Calculated properties

| Crystal | Space group | Case | Theory | Remark | Result |
|---|---|---|---|---|---|
| Ga5PAs2Sb2 | I-4m2 | (100) surface, 6.2 Å film | HSE06 hybrid DFT | - | theoretical smallest direct gap 0.903 eV |
| Mg2LaZn2 | - | (100) film, about 9 Å thick (on the ordered crystal's own axes) | r2SCAN meta-GGA | - | theoretical band gap 0.0 eV |
| V2CoGa | P4/mmm | neutral Ga vacancy, 32-atom cell | r2SCAN meta-GGA | - | electronic DOS in a window of about ±0.4 eV centered on the Fermi energy 1.052 states/eV per atom |
| ilmenite-type MgGeO3 | R-3, rhombohedral | Ru-for-Ge substitution, doped with 25% ruthenium | r2SCAN+SOC | - | total spin moment ms of the cell 1.993 Bohr magnetons; maximum atom-resolved spin moment 1.550 Bohr magnetons; largest magnitude of the atomic orbital moment μL 0.023 Bohr magnetons |
| Mg3BN3 | P4/mmm | (110) surface, 10.9 Å film | SCAN+rVV10 | - | EA 3.1 eV |
| LiPtIn2 | Fm-3m, cubic | neutral In vacancy, 32 atoms per supercell, pure elements as reference | r2SCAN meta-GGA | doubtful | E_f 0.2 eV |
| Hf3Zr3Zn2O2 | Cm | - | AM05 | - | electronic DOS in a window of about ±0.4 eV centered on the Fermi energy 0.670 states/eV per atom |
| In6Al2Sb5PAs2 | Imm2, orthorhombic | - | DFT (PBEsol) | - | mixing energy relative to In3AlP3As and In3AlSb3As in the Amm2 structure 18.58 meV/atom |
| Sn3Ge3Se4Te2 | Cm, monoclinic | - | DFT-LDA | - | polycrystalline shear modulus in the Voigt-Reuss-Hill approximation 26.84 GPa; Young's modulus (Voigt–Reuss–Hill average) 66.90 GPa; Poisson's ratio (Voigt–Reuss–Hill average) 0.246 |
| TiO | P-62m, hexagonal | La-for-Ti substitution (6-fold site), 1 out of 18 | PET-OMat-S (machine-learned potential) | - | substitution energy E_sub 2.2 eV |
| Ca2TeCl2 | P-3m1, trigonal | - | r2SCAN meta-GGA | doubtful | c-axis lattice parameter 8.095 Å |
| HgBi2 (0001) | P-3m1, trigonal | 10.7-Å-thick slab | HSE06 hybrid DFT | - | electronic DOS in a window of about ±0.2 eV centered on the Fermi energy 0.832 states/eV per atom |
| InS | Pnnm, orthorhombic | Ge-for-S substitution, 1 out of 16 | r2SCAN meta-GGA | - | lattice parameter a 4.990 Å; length of lattice vector b 10.53 Å; c-axis lattice parameter 3.979 Å; average distance from the dopant site to its 3 nearest neighbors 2.500 Å; volume change per atom 5.159 % |
| In2GaAl5N8 | Cm, monoclinic | neutral N vacancy (site 6 of 8), 32 atoms per supercell, pure elements as reference | r2SCAN+D3(BJ) | doubtful: it includes the strain energy of another functional's geometry | E_f 5.5 eV |
| ScPdGa (001) | Pnma, orthorhombic | 3.7-Å-thick slab | DFT (PBEsol) | - | surface formation energy 1.8 J/m^2 |
| In6NPAs4 | Pm, monoclinic | neutral As vacancy (site 2 of 4), 24 atoms per supercell, pure elements as reference | HSE06 hybrid DFT | doubtful: it includes the strain energy of another functional's geometry | E_f 2.4 eV |
| Ir4SbAs3Te4 | P1, triclinic | - | MACE-MPA-0 (machine-learned potential) | - | volume per atom 21 Å³/atom |
| Mg3Ga2SnO8 | Cm, monoclinic | neutral Ga vacancy (site 2 of 2), 28-site supercell | optB88-vdW | - | theoretical largest gap near EF 2.107 eV; theoretical gap between the highest occupied and lowest unoccupied levels 0.000 eV |
| MgLa3O | Pm-3m, cubic | neutral Mg vacancy, 40 atoms per supercell, pure elements as reference | r2SCAN meta-GGA | doubtful | E_f 2.1 eV |
| NbWS3Te | Pmm2, orthorhombic | Fe-for-W substitution (6-fold site), doped with 25% iron | revTPSS | - | electronic DOS in a window of about ±0.4 eV centered on the Fermi energy 0.410 states/eV per atom |
| Ca2CdAs2 (110) | Cmc21, orthorhombic | 12.4-Å-thick slab | r2SCAN meta-GGA | - | surface formation energy 1.0 J/m^2 |
| Ga4Al2P3Sb3 | P3m1 | neutral Al vacancy (next to 3 P and 1 Sb), 36-atom cell | r2SCAN meta-GGA | - | theoretical gap between the highest occupied and lowest unoccupied levels 0.000 eV |
| Ca6Mg2O | Fm-3m, cubic | - | HISS | - | electronic DOS in a window of about ±0.2 eV centered on the Fermi energy 0.507 states/eV per atom |
| CsLiSnCl6 (11-20) | P312, trigonal | 13.0-Å-thick slab | HSE06 hybrid DFT | - | EA 4.3 eV |
| TiPdGe | P63mc, hexagonal | - | r2SCAN+rVV10 | - | electronic DOS in a window of about ±0.2 eV centered on the Fermi energy 0.364 states/eV per atom |
| Y2VIr3 | R-3m, rhombohedral | neutral Y vacancy, 24 atoms per supercell, pure elements as reference | HSE06 hybrid DFT | doubtful: it includes the strain energy of another functional's geometry | E_f 3.8 eV |
| CaAu6Zn6 | P6/mmm, hexagonal | neutral Zn vacancy, 39-site supercell | HSE12 | - | electronic DOS in a window of about ±0.4 eV centered on the Fermi energy 0.278 states/eV per atom |
| FePt5 | P-62m | - | r2SCAN+rVV10 | - | ΔHf -0.1 eV atom⁻¹ |
| Ta3MoGa2C2 | P3m1, trigonal | - | mBEEF | - | electronic DOS in a window of about ±0.4 eV centered on the Fermi energy 0.402 states/eV per atom |
| ZrSnO4 (001) | C2/c, monoclinic | 3.8-Å-thick slab | HSE06 hybrid DFT | - | theoretical smallest direct gap 4.323 eV |
| KN2O2SF5 | P21/m, monoclinic | H-for-O substitution (2-fold site), 1 out of 8 | r2SCAN+D3(BJ) | - | lattice parameter a 5.142 Å; length of lattice vector b 5.445 Å; c-axis lattice parameter 10.55 Å; average distance from the impurity site to its closest neighbour 1.038 Å; volume change per atom 2.183 % |
| MgTiIrPt (100) | I-4m2, tetragonal | 4.1-Å-thick slab | r2SCAN+SOC | - | work function Φ 4.2 eV |